DFT results

formula  case  method  Bader charge of the reacting Ti atom at the transition state [e]  Bader charge of the reacting N atom at the transition state [e]  Bader charge of the reacting C atom at the transition state [e]  Bader charge of the reacting H atom at the transition state [e]
bare TiN(100) surface  reaction ZnEt2 → C4H9Zn* + H* (by C-H scission, with the H going to the surface's N; ZnEt2 = diethylzinc), 1.16 nm² cell  r2SCAN+rVV10  1.87  -1.73  -0.71  0.36